Simulation summary

At the r²SCAN level, Sr5P2O2 (space group Pbcm) shows a heat of formation of -2.0 eV/atom.